Ag3SbSe2S2 in C2 / HSE06 with spin-orbit coupling / computed E_gap 1.06 eV
CsErCdTe3 in Cmcm / HSE06+D3 (remark: 4f levels left out) / computed E_gap 2.06 eV
aluminate sodalite Sr4Al6WO16 in I-43m / r2SCAN / computed E_gap 4.16 eV
ZrSnO3 in R-3 / r2SCAN / computed E_gap 2.58 eV
Ba16HfZr3Ti12O48 in I4mm / HSE06 / computed E_gap 3.59 eV
HgSn4S8 in R-3m / r²SCANh / computed E_gap 0.00 eV
TiNb3O6 in R-3 / HSE06 / computed E_gap 1.37 eV
BiRuTe in P2_1/c / G0W0 with spin-orbit coupling / computed E_gap 0.54 eV